When SiHI2* on acac-precovered CoSi(100) (mixed Co–Si termination, 2.6 acac ligands/nm²) (1.56 nm² cell, acac: acetylacetonate) is calculated with RPBE//rev-vdW-DF2 (remark: the same calculation in rev-vdW-DF2 missed its lab check on clean surfaces; the clean surface's cell may differ in width), the shift in adsorption energy vs. the clean surface (positive if weaker) is 1.46 eV.
We ran HSE06 on Sr on Hf's site next to Ta on Hf's site in HfO2 (Pca21) (charge -2, spin 1/2, about C1 symmetry, nucleus: Ta with 7 O at 1.90 to 2.30 Å, part of the defect and with the most spin) (remark: transition-metal guests' couplings missed their lab check; much of the isotropic part may be the PAW potential's error; the PAW potential made test molecules' isotropic parts too large; the electron may be partly the host's own; the orbital term is left out, and may be large; the isotropic part lacks core polarization; in a test radical the isotropic part was over 25% off the all-electron value) and found that its Fermi contact term of the ¹⁸¹Ta hyperfine coupling is -487 MHz.
When cleavage through a sheet of Sc on Mo sites in the (001) plane of MoSi2 (I4/mmm) (C11b structure, 2.44 Sc per nm² or 1 per 4 primitive cells of the plane, neutral cell, cut between atomic planes 1.33 Å apart, with Si outermost on both sides) is calculated with r²SCAN, the traction at a rigid opening displacement of 0.25 Å is 25.0 GPa, the traction at a rigid opening displacement of 0.45 Å is 31.6 GPa, the traction at a rigid opening displacement of 0.57 Å is 32.5 GPa, the traction at a rigid opening displacement of 0.65 Å is 32.2 GPa, the traction at a rigid opening displacement of 0.9 Å is 28.7 GPa and the traction at a rigid opening displacement of 1.4 Å is 16.3 GPa.
We ran HISS on a Ga vacancy near the interface of HfO2 on GaN(0001) (4.2 Å into the GaN from interface 2, the N face, (000-1), of GaN against HfO2, at a site bonded to 4 N) (remark: one site in one model; shallow levels aren't counted; the defect moves or rebonds away from this site; includes a wider rearrangement of the stack) and found that its equilibrium trap charge state with the Fermi level at Ev of GaN is 4 e and its favored charge state under n-type-limit conditions, EF = EC of GaN is -3 e.
When the band of the C-H stretch of CH3 bonded to C (the lower in wavenumber of 2 such; one mode per cell) at the reacting site after the step Pt(MeCp)Me3 → Pt(MeCp)Me2* + Me* on clean Ir(111) surface (A_cell = 1.0 nm²) is calculated with PBEsol (remark: such values missed their lab check in r2SCAN+rVV10; other bonds also changed, which the equation doesn't show; the product may have lower forms), the harmonic frequency is 2602 cm^-1.
We ran RPBE on Si diffusion along the coincidence interface of Ir(111) with Si-terminated 3C-SiC(111) (matched at 4:3 surface cells, rotated by 30°, SiC strained by 1.9% and 1.9%) (remark: the same calculation in r2SCAN missed its lab check; an idealized interface) and found that its Si_Ir–V_Ir pair migration barrier along [-101] is 1.91 eV, its Si_Ir–V_Ir pair migration barrier along [1-21] is 1.91 eV, its Em^[-101] (Si interstitial/interstitialcy) is 1.46 eV and its Em^[1-21] (Si interstitial/interstitialcy) is 1.46 eV.
When gaseous Pt(CO)3(NH3) (name: amminetricarbonylplatinum) is calculated with binary-encounter-Bethe (BEB) theory on Hartree-Fock orbitals with an ωB97M-V threshold (remark: not checked against measurements), the Maxwellian electron-impact ionization rate coefficient at Te = 2 eV is 5.6e-16 m³/s and the Maxwellian electron-impact ionization rate coefficient at Te = 3 eV is 3.7e-15 m³/s.
We ran r²SCAN+rVV10 on the band of the rock of NH2 bonded to two Mo (mixed with the twist of NH2 bonded to two Mo; the lower in wavenumber of 2 such; one mode per cell) at the reacting site after the step NH3 → NH2* + H* (NH3 dissociates at a bond to H) on Mo(110) covered by half a monolayer of O in 3-fold hollow sites with (2×1) periodicity (A_cell = 1.1 nm²) (remark: not checked against measurements; the product may have lower forms) and found that its per-cell infrared absorption intensity for light polarized normal to the surface is 0.1 km/mol.
When the oxidation of the Al–N bond in the AlN cluster model AlCl2(H2O)-NH2 by H2O2 in aqueous solution (1 M etchant, +3 explicit H2O, multi-step oxidation) is calculated with LC-ωPBE-D3(BJ)/SMD//B3LYP-D4 (remark: this method missed its lab check; the change with temperature is unreliable; B3LYP-D4 and ωB97M-V disagree, so the saddle may be misplaced; the metal has fewer neighbors than in many solids, so may react far more easily than its film; the metal may hold too few waters; ωB97M-V's barriers on metals are below measured ones), the log₁₀(k_TST/s⁻¹) per bond (80 °C, [etchant] = 1 M) is -16.4.
When scandium substituting for yttrium (Sc_Y) in cubic Y2O3 (#206) (6-fold O-coordinated Y site, mean distance 2.28 Å, total magnetic moment 0 μB for q = 0 and 1 μB for q = -1) is calculated with HISS (remark: the host also self-traps holes; such values missed their lab check), the vertical luminescence energy for valence-band hole capture, initial defect charge -1 is 4.70 eV.
We ran RPBE on rescaled r²SCAN geometries on (01-12) cleavage of Y (#194) (fracture between adjacent planes of atoms initially 1.42 Å apart) (remark: not checked against measurements) and found that its relaxed W_sep (1×1 cell, total for the two surfaces) is 1.886 J/m², its ideal work of separation W_sep to create two unrelaxed surfaces is 1.971 J/m² and its maximum traction under rigid separation (estimated at the r2SCAN peak-traction opening) is 7.91 GPa.
When a C atom (in C2H8NSi; bonded to 3 H and N; one of 2 alike) of the adsorbed product of the step O-SiH(NMe2)2* → O-SiH2(NMe2)* + MeN=CH2 (earlier: SiH(NMe2)3 binds at O-H and loses NMe2 as HNMe2) on α-cristobalite SiO2(101) surface with 4.9 single silanol groups per nm² (θ = 0.61 nm⁻²) is calculated with PBEsol ΔSCF on r²SCAN+rVV10 geometries (remark: not checked against measurements; the product may have lower forms), the shift in carbon 1s binding energy from that of carbon bonded to 3 H and N in tris(dimethylamino)silane vapour is 0.23 eV.
When the GeH(SiH3)2-H cluster modelling SiGe, with its Ge-H bond oxidized by CH3C(O)OOH + HF in aqueous solution (3 extra explicit H2O, preassociated etchant at 1 mol/L, concerted oxidation) is calculated with LC-ωPBE-D3(BJ)/SMD//B3LYP-D4 (remark: this method missed its lab check; the change with temperature is unreliable; B3LYP-D4 and ωB97M-V disagree, so the saddle may be misplaced; ωB97M-V's barriers for Ge and SiGe are far above those from measured etch rates), the log10(k_Eyring/s⁻¹) per bond at 80 °C with 1 mol/L pre-associated etchant is -9.8.
When interstitial N in α-Al2O3 (R-3c) (net spin 1 μB at charge +2 and 2 μB at charge +1) is calculated with DD-r²SCAN (remark: the same atoms are lower as another defect; a lower electronic state was found; one vibration describes it poorly; the carrier changes its orbital on the way; such barriers missed their lab check, and real ones can be far lower), the classical barrier to hole trapping by the defect in charge state +1, from configuration-coordinate curves is 0.01 eV.
When the reaction H2O(g) → O(surface) + H2(g) on Ta(110) + 19.6 O/nm² (adsorbed on the bare surface) (A = 0.92 nm² per surface cell) is calculated with r²SCAN+rVV10 (remark: this method missed its lab check; a rebuilt layer, which a real surface needn't reach), the integral reaction energy at this coverage, averaged from zero coverage is -2.41 eV.
When subsurface interstitial C under the ferromagnetic Co(0001) surface (C coverage of 2.1 atoms/nm², most favorable site at most 2.15 Å beneath the surface) is calculated with BEEF-vdW on rescaled rev-vdW-DF2 geometries (remark: the same calculation in rev-vdW-DF2 missed its lab check on pure metals), the C absorption energy relative to CH4(g) − 2 H2(g) (negative if exothermic) is 2.26 eV and the energy difference ΔE with respect to C at the surface adsorption site is 0.12 eV.
When C at the Σ3 (112)[1-10] symmetric tilt grain boundary in bcc W (one solute atom per 0.74 nm²) is calculated with r²SCAN (remark: not checked against measurements), the energy change on moving the solute from an interstitial site in bulk W to its most stable site on either fracture surface is -2.08 eV.
We ran RPBE on diffusion of F along the (11-21)[1-100] symmetric tilt GB in hcp Ru (remark: the same calculation in r2SCAN missed its lab check) and found that its solute segregation energy from the preferred site in bulk ruthenium (negative for binding) is -1.06 eV.
When the removal of one surface atom as H2O(g) on bare TiO2-terminated tetragonal SrTiO3(001) after adsorption of 5.0 HBr per nm² (A = 1.21 nm² per surface cell) is calculated with RPBE//r²SCAN+rVV10 (remark: not checked against measurements; a rebuilt layer, which a real surface needn't reach; an upper bound), the minimum removal energy over the sites sampled, any ligands coming from the surface is 0.63 eV.
When Ru-substituted Mo site at the tetragonal MoSi2(110)–β-Si3N4(0001) coincidence-lattice interface (one solute per 0.53 nm² of interface, lattice-matched at 3:1 surface cells with a 29.9° twist, mismatch strain of 3.1% and 2.8% taken up by Si3N4) is calculated with r²SCAN (remark: not checked against measurements; an idealized interface, with no sites tried inside the Si3N4), the impurity segregation energy at the most favourable site with respect to a substitutional lattice site in bulk MoSi2 (negative = exothermic) is -2.40 eV.
When an H atom (neighbours Ga at 1.72 Å (which has 4 O), In at 1.84 Å (4 O); nearest O at 2.38 and 2.42 Å) at an O vacancy with one H 3.9 Å away (charge 0; as H on metal; the missing O was bonded to 1 In and 2 Ga; the metals nearest to the vacant site are Ga at 1.8 Å, In at 1.8 Å, Ga at 2.3 Å, In at 3.3 Å and Ga at 3.5 Å) in amorphous indium gallium oxide with an atomic In:Ga ratio of 1:5 is calculated with LAK on r²SCAN geometries (remark: not checked against measurements; a learned potential made the glass; this form is never the stable one in HSE06), the A_iso(¹H) is 2.6 MHz, the ¹H hyperfine coupling tensor principal component (smallest in magnitude) is 1.7 MHz, the principal hyperfine parameter Aii of ¹H (second largest in magnitude) is 2.0 MHz and the strongest principal hyperfine coupling to the hydrogen-1 nucleus is 4.1 MHz.
When the aq. reaction producing SiF3(OH) + Si2H6 from SiF3(SiH2SiH3) + H2O (undissociated solutes at 1 mol L⁻¹ in pure water, no explicit solvent molecules) is calculated with ωB97M-V/C-PCM//B3LYP-D4 (remark: checked against only a few measurements), the ΔrG(25 °C) is -121.8 kJ/mol.
We ran HSE06-D3(BJ)//r²SCAN+rVV10 on the ligand transfer Cl* + HI → I* + HCl, which hands I to a top La atom (originally bonded to 8 Cl) on LaCl3(10-10) (1.96 nm² cell) (remark: r2SCAN+rVV10 missed its lab check on barriers; a lower path may exist; the saddle covers only part of the step; the saddle may be that of another motion) and found that its reaction barrier with respect to the adsorbed reactant is 0.69 eV, its TS energy relative to separated reactants is 0.17 eV, its reverse barrier from the adsorbed products is 0.55 eV and its highest overall barrier between any state and a later state, with the desorption step counted is 0.69 eV.
When the removal of one surface atom as Zr(g) on initially bare ZrN(100), after replacing 4.8 N per nm² by 2 O each (0.84 nm² cell) is calculated with RPBE//r²SCAN+rVV10 (remark: not checked against measurements; a rebuilt layer, which a real surface needn't reach; an upper bound), the minimum removal energy over the sites sampled, any ligands coming from the surface is 6.66 eV.
We ran HSE06 + one-dimensional multiphonon theory on tantalum substituting for aluminum (Ta_Al) in AlN (net spin moment: 0 μB for charge +2, 1 μB for charge +1) (remark: from an extrapolated curve; other routes probably dominate; such values missed their lab check badly, and real capture can be far faster) and found that its direct multiphonon electron capture cross-section at 300 K, charge state +2 is 1.2e-20 cm², its direct multiphonon electron capture cross-section at 150 K, charge state +2 is 6.9e-21 cm², its direct multiphonon electron capture cross-section at 450 K, charge state +2 is 3.5e-20 cm², its electron capture coefficient Cn at 300 K by direct multiphonon capture, initial charge state +2 is 2.6e-13 cm³/s and its thermal activation energy of σn near 300 K, electron capture at q = +2 is 0.05 eV.
We ran HSE06 on the zirconium–nitrogen complex (Zr_La–N_O) in hexagonal La2O3 (#164) (charge +3, spin 1/2, on the O site with 4 La at a mean 2.39 Å, about C1 symmetry, nucleus: La with 7 O at 2.32 to 2.75 Å and 1 N at 3.26 Å, 3.26 Å from the atom with the most spin) (remark: the isotropic part lacks core polarization) and found that its lanthanum-139 principal hyperfine constant closest to zero is 7.02 MHz, its intermediate-magnitude principal value of the ¹³⁹La hyperfine tensor is 7.72 MHz and its lanthanum-139 principal hyperfine constant Azz (largest in magnitude) is 23.6 MHz.
We ran HISS on Al substituting for In, with F added, near the a-HfO2/a-In2O3 interface (a-In2O3 side of interface 1, d = 3.0 Å) (remark: one site in one model; includes a wider rearrangement of the stack; involves a charge at which the stack's own anions bond to each other; the same calculation in HSE06 missed its lab check) and found that its (+1/-1) charge transition level above the VBM of amorphous In2O3 is 1.90 eV.
We ran r²SCAN with half a core hole on an O atom (neighbours Ga at 1.96 Å (which has 6 O), Ga at 1.98 Å (5 O), In at 2.18 Å (6 O), In at 2.26 Å (5 O)) in amorphous In-Ga oxide (In:Ga = 1:2) (defect-free, quenched sample 1, 1 eV broadening, energy scale calibrated to ZnO's measured peak) (remark: not checked against measurements; a learned potential made the glass) and found that its O K-edge absorption cross section at the 1st of 3 peaks is 0.94 Mb, its peak absorption cross section at the oxygen K edge (2nd peak out of 3) is 0.98 Mb and its oxygen K-edge X-ray absorption cross section at peak 3 of 3 is 1.22 Mb.
We ran PBEsol on the band of the antisymmetric Ge-H stretch of GeH3 bonded to Ge (2 modes per cell) at the reacting site after the step GeH4(g) → GeH3* + H* (at two bonded surface atoms (bare Ge and bare Ge)) on Si(110) covered with hydrogen except at the reacting site (A_cell = 1.3 nm²) (remark: the product may have lower forms) and found that its bond length averaged over the stretching bonds is 1.536 Å.
When substitutional B on the Zn site in ordered Mg0.5Zn0.5Se (P-4m2, No. 115) (an ordered alloy) is calculated with r²SCAN+rVV10 with HSE06 band edges (remark: a charge may not be stable; the host's gap may be too narrow; this method missed its lab check), the transition level ε(−1/+1) measured from the VBM is 2.76 eV and the transition level ε(−1/+1) measured down from the CBM is 0.18 eV.
When amorphous Si3N4 with one added Cr atom (defect charge 0, energetically preferred site of each cell, arithmetic mean over cells) is calculated with r²SCAN (remark: this method missed its lab check; a learned potential made the glass; the guest binds to a flaw of the glass in some cells), the NN distance around Cr is 1.99 Å.
When the reaction Zr-O + NH3 → Zr-NH2 + H-O of one molecule with one Zr-O bond in amorphous Zr2Al2O7 (at one 2.02 Å bond picked as typical, with the attacked Zr bonded to 7 O, and the leaving O to 1 Al and 2 Zr at angles of 106° and 121° to the bond, in the product) is calculated with r²SCAN+rVV10 (remark: a learned potential made the glass; other bonds change too; the attacked bond doesn't fully break), the leaving-group distance d(Zr–O_lg) at the attacked Zr is 2.15 Å, the distance of the molecule's nitrogen atom from the attacked zirconium atom is 2.59 Å, the d(N_molecule–H_transferred) is 2.43 Å and the r(leaving O···transferred H) is 1.05 Å.